DFT results

Ga2SiS (I-42d)
functional: TASK
computed difference between the minimum direct gap and the fundamental gap with the TASK functional: 0.22 eV

SrCa(O2)2 (P4/mmm), (113) surface
functional: r²SCAN
remark: perhaps lowered by a distortion
surface energy σ: 0.7 J/m^2

Ti6MnRu5(123) (Immm, orthorhombic), spin-paired calculation
functional: r²SCAN
work function φ: 4.5 eV

MnFe2Ga3 (Cmmm, orthorhombic)
functional: r²SCAN
ρ_calc: 7.86 g cm⁻³
energy above the convex hull of competing phases: 9 meV/atom
cohesive energy (E_coh): 3.67 eV/atom
Fermi-level density of states: 0.43 per eV per atom

CdAlSbTe (R3m)
functional: r2SCAN+rVV10
average volume per atom: 33 Å³/atom

Ti2Ni-type Hf2Rh(331)
functional: r²SCAN
surface energy σ: 2.0 J/m^2

lithium zinc thiophosphate (LiZnPS4) (I-4, tetragonal)
functional: r²SCAN
B0: 34 GPa

Ba4AsBr5 (Immm)
functional: r²SCAN
ρ_calc: 4.18 g cm⁻³
energy above the convex hull of competing phases: 30 meV/atom
cohesive energy (E_coh): 4.02 eV/atom

Sr2TeF2 (I4/mmm, tetragonal)
functional: HSE06
computed band gap Eg: 3.1 eV

lead hexafluorozirconate (PbZrF6) (Cmme, orthorhombic)
functional: HSE06
computed band gap Eg: 6.6 eV

CaBe2Ge2-type BaPt2As2(102)
functional: r²SCAN
surface energy σ: 0.6 J/m^2

Li5Fe7O12 (C2, monoclinic), u: 6.0
functional: the RPA on the spins' coupling (on r2SCAN+U's orbitals)
RPA energy gain of ferromagnetic over antiparallel alignment: -58 meV per magnetic atom

zinc blende cadmium(II) telluride
functional: r2SCAN+rVV10
shear elastic modulus: 13.6 GPa
Young's modulus E: 36.8 GPa
experiment: shear modulus = 14.2 GPa, Young's modulus = 37 GPa (zincblende)

Ag6SiF12 (P-1, triclinic)
functional: r²SCAN
computed band gap Eg: 0.4 eV

tristrontium diarsenate (Sr3(AsO4)2) (R-3m, rhombohedral)
functional: HSE06
Young's modulus calculated with HSE06: 101 GPa
shear elastic modulus: 39 GPa
K: 86.4 GPa
minimum single-crystal shear modulus G_min: 30.0 GPa

silicon monotelluride (SiTe) (Cmc2_1, orthorhombic), scheme: MBD-FI, parts: layers
functional: HSE06 without dispersion (on r2SCAN+rVV10's structures)
exfoliation energy (HSE06, no vdW correction): 0.7 meV/Å²

Ti3C2 MXene (P6_3/mmc, hexagonal)
functional: r²SCAN
ρ_calc: 4.53 g cm⁻³
energy above the convex hull of competing phases: 89 meV/atom
cohesive energy (E_coh): 6.67 eV/atom
Fermi-level density of states: 0.27 per eV per atom

rubidium manganate(VI) (Rb2MnO4) (Pnma, orthorhombic)
functional: r2SCAN+U
ρ_calc: 3.75 g cm⁻³
energy above the convex hull of competing phases: -27 meV/atom

MgPd4Au4(301) (I4/mmm, tetragonal)
functional: r²SCAN
work function φ: 4.9 eV

Cd3Te2S (Imm2)
functional: r2SCAN+rVV10
net spin moment: 0.0 Bohr magnetons per atom

FeCoPd6(100) (P4/mmm, tetragonal)
functional: r²SCAN
surface energy σ: 1.8 J/m^2

AcBi3S6 (P21/m), (10-1) surface
functional: r2SCAN+rVV10
surface energy σ: 0.4 J/m^2

β-trisilicon tetranitride (P6_3/m, hexagonal)
functional: diffusion Monte Carlo on cohesion (with LDA's fixed nodes, against r2SCAN)
cohesive energy correction ΔE_coh from diffusion quantum Monte Carlo: 0.10 eV/atom

PaCl5 (C2/c), (11-1) surface
functional: r2SCAN+rVV10
surface energy σ: 0.1 J/m^2

YAlCO (R-3m, rhombohedral)
functional: AFQMC on the volume (against r2SCAN)
relative AFQMC correction to the equilibrium volume: 0.2 %

BaPt3Si (P4mm, tetragonal)
functional: r²SCAN
computed band gap Eg: 0.0 eV

Y5Ru19P12 (P-62m, hexagonal)
functional: r²SCAN
average volume per atom: 15 Å³/atom

titanium monosulphide (TiS) (P-6m2, hexagonal), (11-22) facet
functional: r²SCAN
work function φ: 3.1 eV

Be4Te3Se (I-42m, tetragonal)
functional: r2SCAN+rVV10
ρ_calc: 4.92 g cm⁻³
energy above the convex hull of competing phases: 22 meV/atom
cohesive energy (E_coh): 3.78 eV/atom

La3ScO6 (R-3)
functional: HSE06
Young's modulus calculated with HSE06: 130 GPa
shear modulus calculated with the HSE06 hybrid functional: 49 GPa
K: 131.5 GPa

Co2MnSi (Imm2)
functional: r²SCAN
ρ_calc: 7.37 g cm⁻³
energy above the convex hull of competing phases: 198 meV/atom
cohesive energy (E_coh): 4.61 eV/atom
Fermi-level density of states: 0.51 per eV per atom

CeSb (Fm-3m)
functional: r²SCAN
shear elastic modulus: 33.2 GPa
Young's modulus E: 82 GPa